{"formula": "β-Si3N4(0001) with surface group densities of 6.0 nm⁻² for OH and 6.0 nm⁻² for NH", "case": "etch step (*N)SiF3 + HF(g) → *NH + SiF4(g) (HF breaking the last Si-N back bond, with a neighbouring group of the surface as the proton's relay; once the site has reacted with 2 HF), simulation box with 1.50 nm² in-plane area", "xc": "RPBE//r²SCAN+rVV10", "remark": "not checked against measurements; a better way to the gas may need less; the surface is metastable, as it has a lower form", "energy required to desorb the volatile reaction product [eV]": -0.14}